Simulation summary

Task: estimate the PBE0-D3(BJ)//ωB97X-D3(BJ) result for the gas-phase dissociative electron attachment e⁻ + SbH2 → SbH⁻ + H (remark: not checked against measurements).
Answer: thermochemical threshold at 0 K 1.32 eV

Task: estimate the ωB97X-D3(BJ) result for gaseous B(NH2) (name: amidoboron).
Answer: zero point energy (ZPE) 0.691 eV

Task: estimate the r2SCAN ΔSCF on r2SCAN+rVV10 geometries result for an O atom (bonded to Mo, and to 2 Mo of the surface) of intact adsorbed MoO2Cl2 on Mo(110), with half a layer of O in threefold hollows (2×1) (coverage 0.89 per nm²) (remark: its lab check passed, but had no case like this; partly dissociated, with a bond stretched by over 18%).
Answer: O 1s binding energy (referenced to the Fermi level, calibrated to one measured line) 530.67 eV

Q: What does binary-encounter-Bethe (BEB) theory on Hartree-Fock orbitals with an ωB97M-V threshold give for gaseous YCp2 (name: bis(cyclopentadienyl)yttrium) (remark: not checked against measurements; Hartree-Fock's electronic state may differ from DFT's)?
A: The maximum total electron ionization cross section σ_max is 26.7 Å² and the incident electron energy at maximum ionization cross section is 68 eV.

Q: What does HSE06 ΔSCF on r2SCAN geometries give for a hydroxyl's O at interstitial H (charge -1; with two electrons trapped on metals) in amorphous Ga-Zn-O with Ga:Zn = 1:5 (remark: a learned potential made the glass; without the cell's charged background, about 0.2 eV higher per unit of positive charge; some sites may ionize in a larger cell; most sites include a lasting rearrangement of the glass; most sites are probably less stable than at charge +1)?
A: The ΔEB(O 1s) relative to the O average in the defect-free film (mean of 8 sites) is 1.31 eV, the O 1s core-level binding energy shift relative to the O average in the defect-free film (minimum over 8 sites) is 0.41 eV and the O 1s core-level shift (CLS) from the mean O 1s BE of the defect-free film, maximum across 8 sites is 2.02 eV.

Q: What does r2SCAN+rVV10 give for pyridine adsorbed on a free monolayer of MoS2 (coverage 0.72 per nm², intact)?
A: The deformation energy of the substrate is 0.00 eV, the adsorbate deformation energy is 0.00 eV, the adsorbate-slab interaction energy, excluding deformation energies is -0.47 eV and the dispersion component of the adsorption energy from the nonlocal correlation functional is -0.33 eV.

Q: What does B2GP-PLYP-D3(BJ)//ωB97X-D3(BJ) give for e + GeHBr2 → H + GeBr2+ + 2e (dissociative ionization, gas phase) (remark: not checked against measurements)?
A: The thermochemical threshold at 0 K is 10.87 eV.

Task: estimate the DFT-PBEsol result for Mg-doped polar orthorhombic HfO2 (Pca2₁) with Mg on 3.12% of cation sites and charge-compensating vacancies on 1.56% of O sites ((001) epitaxial film, 0% biaxial strain, alloy modeled by one Hf31MgO63 SQS) (remark: not checked against measurements).
Answer: direction-averaged clamped-strain static permittivity 22.0, ε⊥ (static, normal to the film plane, fixed strain) 22.5, direction-averaged optical permittivity 5.06, εaa(0) at fixed strain, a being the long axis 19.6, static relative permittivity εr along the b axis at constant strain 23.9 and polar-axis (c) static dielectric constant, strain-clamped 22.5

Q: What does DFT-r2SCAN give for the Al_Ni substitutional defect at the (110) twin boundary in MnP-type NiSi (solute concentration at the boundary of 1 atom/0.68 nm²) (remark: not checked against measurements; the fracture surfaces are metastable; a lower, rearranged form isn't counted)?
A: The Rice-Wang change in work of separation per solute atom, solute at its most stable site on either fracture surface (negative if embrittling) is -1.71 eV, the ΔW_sep per unit area with the solute on its preferred fracture surface, at the most stable site is -0.40 J/m^2 and the solute segregation energy to the free surface of NiSi, substitutional bulk reference, most favourable site on either fracture surface (negative favours segregation) is -2.37 eV.

Q: What does LAK give for Ni3Sb (space group Pmmn) (r2SCAN structure, axes a < c < b)?
A: The resistivity–mean free path product for transport along a, constant-λ approximation is 6.80 ×10⁻¹⁶ Ω m², the ρ₀λ product along b (constant mean free path approximation) is 11.3 ×10⁻¹⁶ Ω m², the (ρ₀λ)_c, constant mean free path is 8.70 ×10⁻¹⁶ Ω m² and the ρλ (constant λ, from direction-averaged σ) is 8.56 ×10⁻¹⁶ Ω m².

Task: estimate the DFT-r2SCAN result for an O atom (bonded to 1 In, 1 Ga and 1 Zn; 3.62 Å from the defect) at an O vacancy (charge 0; the missing O was bonded to 1 In, 1 Ga and 2 Zn; nearest metals Ga at 1.7 Å, In at 1.8 Å, Zn at 2.5 Å, Zn at 2.6 Å and Ga at 3.4 Å) in melt-quenched amorphous InGaZnO4 (quench rate 270 K/ps) (remark: such values missed their lab check; a learned potential made the glass).
Answer: ¹⁷O QCC (C_Q) -4.58 MHz and asymmetry ηQ of the quadrupole coupling tensor 0.86

Task: estimate the DD-r2SCAN result for the complex formed by an O vacancy and a substitutional P impurity at the Si site (V_O–P_Si) in alpha-quartz silicon dioxide (space group P3_221, trigonal) (spin-polarized, total moment 1 μB at charge state 0 and 0 μB at charge state -1, not the lowest-energy structure but a metastable one at charge state -1) (remark: such values missed their lab check).
Answer: free-to-bound emission linewidth at 0 K (electron capture in charge state 0) 0.67 eV and full width at half maximum of the emission band at 0 K for hole capture at charge -1 0.64 eV

Task: estimate the ωB97M-V//ωB97X-D3(BJ) result for the gas-phase dissociation SnMe3Et⁺ → SnMe3 + C2H5⁺ (remark: not checked against measurements).
Answer: dissociation energy (T = 0 K) 2.66 eV

Q: What does DD-RSH-CAM give for a substitutional Na impurity at the Ga site (Na_Ga) in gallium(III) phosphide (GaP)?
A: The ZPL energy for electron capture by the -1 charge state is 1.38 eV, the reorganization energy for electron capture by the q = -1 defect is 0.21 eV, the mean phonon energy ħω for electron capture at q = -1 is 27 meV, the Huang–Rhys factor S (lower bound, electron capture, q = -1) is 7.8, the classical electron capture barrier for charge state -1 is 1.62 eV and the luminescence band maximum for radiative capture of an electron by the defect with charge -1 is 1.17 eV.

Task: estimate the r2SCAN+rVV10 result for the etch step (*Si)SiHCl2 + HF(g) → *SiH + SiHCl2F(g) (HF breaking the last Si-Si back bond) on Si(111), with one H on each top Si atom (1.15 nm² cell) (remark: its k-points omit Γ, so the gap may be too wide).
Answer: E_LUMO − E_vac of the slab (after the step, any gaseous product desorbed) -3.62 eV

Q: What does B3LYP-D4/C-PCM give for the first intermediate in the aqueous cleavage of the Si-O bond of Si(NH2)3-OSiH3 (a cluster model of silicon oxynitride) by H3PO4 (3 further explicit waters, etchant at 1 mol/L, associative path; at this point: adduct)?
A: The length of the Si–O bond to the leaving group is 1.643 Å.

Task: estimate the ωB97X-D3(BJ) result for gaseous NOI (name: iodooxonitrogen).
Answer: harmonic wavenumber of normal mode 1 of 3 in order of increasing frequency 259 1/cm, harmonic wavenumber of normal mode 2 of 3 in order of increasing frequency 545 1/cm and harmonic wavenumber of normal mode 3 of 3 in order of increasing frequency 1896 1/cm

Task: estimate the r2SCAN-D4//ωB97X-D3(BJ) result for gaseous GaMe(PH3) (name: methyl(phosphine)gallium) (remark: not checked against measurements).
Answer: vertical ionisation energy (VIE) 7.24 eV and adiabatic IP 6.76 eV

Task: estimate the DFT-r2SCAN result for H interstitial in amorphous In-Ga-Zn-O (In:Ga:Zn = 1:1:2) (averaged over sites) (remark: a learned potential made the glass; not checked against measurements).
Answer: lowest single-hop barrier for proton transfer to another O, charge +1 0.69 eV

Q: What does r2SCAN + Boltzmann transport with electron-phonon scattering give for delta-Pd2Al3 (space group P-3m1) (remark: this method missed its lab check on Hall coefficients for a constant mean free path)?
A: The ordinary low-field Hall coefficient RH for B ∥ a at 295 K (negative for electrons) is 2.59 ×10⁻¹⁰ m³/C, the weak-field ordinary Hall constant at 295 K for a c-axis field (positive if hole-like) is 3.91 ×10⁻¹⁰ m³/C, the ordinary RH at 295 K (low-field limit, directional average, negative if electron-like) is 3.03 ×10⁻¹⁰ m³/C and the lattice-scattering-limited Hall mobility at 295 K based on averages over directions is 49 cm2/V·s.

Q: What does LAK on r2SCAN geometries give for an H atom (neighbours Ga at 1.62 Å (which has 3 O), Zn at 1.79 Å (3 O); nearest O at 2.58 and 2.61 Å) at an O vacancy holding one H (charge 0; as H on metal; the missing O was bonded to 2 Ga and 1 Zn; nearest metals Ga at 1.8 Å, Ga at 2.0 Å, Zn at 2.4 Å, Ga at 3.1 Å and Ga at 3.1 Å) in amorphous Ga-Zn-O with Ga:Zn = 5:1 (remark: not checked against measurements; a learned potential made the glass; this form is never the stable one in HSE06)?
A: The A_iso(¹H) is 6.9 MHz, the smallest-magnitude eigenvalue of the ¹H hyperfine matrix is 4.7 MHz, the A_mid(¹H) (hyperfine principal value of intermediate magnitude) is 5.6 MHz and the principal value of A(¹H) with the largest magnitude is 10.5 MHz.

Task: estimate the r2SCAN-D4//PBE0-D3(BJ) result for the gas-phase reaction Co(acac)(cod) + H2 → CoH(cod) + Hacac (acac: acetylacetonato, cod: 1,5-cyclooctadiene) (remark: not checked against measurements; a ground state's spin is unsure).
Answer: 298 K reaction enthalpy 193.9 kJ/mol

Task: estimate the rev-vdW-DF2 result for fluorine replacing one silicon atom 2.8 Å beneath the C54-phase TiSi2(131) surface terminated by silicon and titanium (axis convention a < b < c) (remark: this method missed its lab check on pure metals).
Answer: substitution energy ΔE_sub (F source: HF gas minus 0.5 H2, Si sink: solid Si) 1.78 eV and seg. energy (ref. like site at depth 4.6 Å, negative favors this site) -0.12 eV

Task: estimate the r2SCAN+rVV10 result for the reaction MoCp2H2 → MoH(C5H5)2* + H* (MoCp2H2 = bis(cyclopentadienyl)dihydridomolybdenum) at a full inhibitor layer of acetylacetone (enol) (bound by Hacac → C5H7O2* + ½ H2; 2.7 per nm²) on clean tungsten (110) surface (1.48 nm² surface unit cell) (remark: not checked against measurements; a higher saddle may lie on the way; from a constrained structure, not a true saddle; other bonds change too; the inhibitors move aside, over an unknown barrier; the top may be a constrained point on the way into the layer).
Answer: ETS − E(separated reactants) 2.06 eV and shift of the transition-state energy by the inhibitor, inhibited less uninhibited surface, each at its best site 7.12 eV